{"formula": "Zn2SSe", "sg": "P3m1", "xc": "HSE06", "calculated band gap [eV]": 2.7}
{"formula": "Ge3Si3N8", "sg": "Cc", "case": "at 20 GPa", "xc": "HSE06@PBE", "calculated band gap [eV]": 5.8}
{"formula": "K2NaAlAs2", "sg": "Ibam", "xc": "HSE06@PBE", "calculated band gap [eV]": 1.7}
{"formula": "GaAs", "case": "+1.5% biaxial strain in the (001) plane", "xc": "WC", "calculated band gap [eV]": 0.0, "measured": "unstrained GaAs (cubic, F-43m): band gap 1.35 eV"}
{"formula": "CoRh", "sg": "Cmcm", "xc": "revPBE", "remark": "not the ground state", "calculated band gap [eV]": 0.0}
{"formula": "Ga8SeS7", "sg": "P3m1", "case": "at 0.5 GPa", "xc": "LDA", "calculated band gap [eV]": 1.3}
{"formula": "TlInSeTe", "sg": "Ima2", "case": "-2% biaxial strain in the (010) plane", "xc": "HSE06@PBE", "calculated band gap [eV]": 0.6}
{"formula": "InS", "sg": "R3m", "xc": "rSCAN", "calculated band gap [eV]": 1.1, "measured": "InS (β, orthorhombic, Pnnm): band gap 2.07 eV (indirect)"}